DFT results

YB2C2 (P4/mbm), compare: mixture by RPBE against the same mixture -> energy in RPBE above the mixture of its competing phases -11 meV per atom
Li7Rh (Pmna), compare: mixture by RPBE against the same mixture -> energy in RPBE above the mixture of its competing phases 18 meV per atom
orthorhombic La₂Rh₃Ge₅ (Ibam), compare: mixture by RPBE against the same mixture -> energy in RPBE above the mixture of its competing phases -5 meV per atom
tetragonal CsLa₂I₅ (I4/mcm), compare: mixture by RPBE against the same mixture -> energy in RPBE above the mixture of its competing phases 44 meV per atom
rhombohedral Ba₂SrV₂O₈ (R3̄m), compare: mixture by RPBE against the same mixture -> energy in RPBE above the mixture of its competing phases 11 meV per atom
Pt2GaI7 (I41), compare: mixture by RPBE against the same mixture -> energy in RPBE above the mixture of its competing phases 62 meV per atom
CsTcH8 (Cc), compare: mixture by RPBE against the same mixture -> energy in RPBE above the mixture of its competing phases 86 meV per atom
C-type aluminum metaphosphate, compare: mixture by RPBE against the same mixture -> energy in RPBE above the mixture of its competing phases -52 meV per atom
orthorhombic chromyl fluoride (Fdd2), compare: mixture by RPBE against the same mixture -> energy in RPBE above the mixture of its competing phases -201 meV per atom
Cs3Zr2Cl9 (R-3c), compare: mixture by RPBE against the same mixture -> energy in RPBE above the mixture of its competing phases 20 meV per atom
hexagonal TiWC₂ (P6₃/mmc), compare: mixture by RPBE against the same mixture -> energy in RPBE above the mixture of its competing phases -7 meV per atom
triclinic Cs₄MnS₄ (P1̄), compare: mixture by RPBE against the same mixture -> energy in RPBE above the mixture of its competing phases 49 meV per atom
tetragonal KOH·2H₂O (P4mm), compare: mixture by RPBE against the same mixture -> energy in RPBE above the mixture of its competing phases 3 meV per atom
hexagonal WNiP (P6̄2m), compare: mixture by RPBE against the same mixture -> energy in RPBE above the mixture of its competing phases 47 meV per atom
rhombohedral chromium carbodiimide (R3̄c), compare: mixture by RPBE against the same mixture -> energy in RPBE above the mixture of its competing phases 152 meV per atom